Computed values

O on an interstitial site at the (011) twin boundary in C54-structured TiSi<sub>2</sub>, one solute atom per 1.13 nm², with a the shortest axis and c the longest
functional: RPBE
remark: not checked against measurements
segregation energy for the energetically preferred site, interstitial solute in bulk TiSi<sub>2</sub> as reference (negative = stable segregation): -0.72 eV